According to HSE06, rhombohedral InSc₂S (R3̄m, No. 166) has a ΔEf of -1.3 eV atom⁻¹.
According to PBEsol, hexagonal Sn₂Al₃CoY₃ (P6̄2m, No. 189) has a ΔEf of -0.7 eV atom⁻¹.
According to r2SCAN, cubic AlCo₇ (Fm3̄m, No. 225) (+1.5% strain along the [001] axis, no transverse cell relaxation) has an electronic DOS in a window of about ±0.2 eV centered on the Fermi energy of 0.675 states/eV per atom, a spin polarisation in the vicinity of the Fermi level of -63.66 %, a highest spin magnetic moment among all atomic sites of 1.924 μB, an E(ε) − E(0) of 1.634 meV atom⁻¹ and a σ (uniaxial, tension positive) of 3.158 GPa.
According to r2SCAN, HfPd (Cmcm) has an electronic DOS in a window of about ±0.2 eV centered on the Fermi energy of 0.574 states/eV per atom and a ⟨vF⟩ of 3.584 10⁵ m/s.